First-principles data

| Crystal | Case | Functional | H–S bond length at the defect [Å] |
|---|---|---|---|
| diamond (C) | S–H defect pair (S_C–H_i), Cs geometry, charge q = 0 | PBEsol at r2SCAN's lattice | 1.297 |